Task: estimate the r2SCAN meta-GGA result for Be₂B₂PN₅ [C2].
Answer: modulus of rigidity 258 GPa and Young's modulus of elasticity 598 GPa

Q: What does r2SCAN+rVV10 give for TlInCl₂ [Amm2]?
A: The modulus of rigidity is 8 GPa and the Young's modulus of elasticity is 21 GPa.

Q: What does r2SCAN meta-GGA give for Fe₂Pt₃Al [P-3m1]?
A: The modulus of rigidity is 91 GPa and the Young's modulus of elasticity is 238 GPa.

Task: estimate the r2SCAN meta-GGA result for LiCaP [Pnma].
Answer: modulus of rigidity 40 GPa and Young's modulus of elasticity 95 GPa